* Mg4Pt2Ag (R-3m), (0001) surface, 14.2 Å film: HSEsol (remark: doubtful: it includes the strain energy of another functional's geometry) γ_surf 1.00 J/m²
* Al6CuPt3 (P3m1), (11-20) surface, 8.4 Å film: mBEEF (remark: doubtful) DOS near E_F (about ±0.2 eV) 0.373 states/eV per atom
* Sn3SeTe2 (P-3m1): r²SCAN+rVV10 theoretical highest occupied to lowest unoccupied eigenvalue gap 0.000 eV
* Ba2MgSbO6 (Fm-3m): HSE06 DOS near E_F (about ±0.4 eV) 0.557 states/eV per atom
* As (arsenic) (P-3m1), sheet, 2 layers: HSE06+D3(BJ) theoretical energy band gap 1.52 eV [experiment: bulk As (amorphous): band gap 1.18 eV (300 K)]
* BiSn2In4Co4Sb (Pm): PET-OMat-S (machine-learned potential) incompressibility 81 GPa
* NbOBr3 (niobium(V) oxybromide) (P-421m), Cl_Br (1-fold site), 1 in 24: PBEsol theoretical largest gap near E_F 1.954 eV, theoretical highest occupied to lowest unoccupied eigenvalue gap 1.954 eV
* P, sheet: r²SCAN+D4 ionization energy 5.18 eV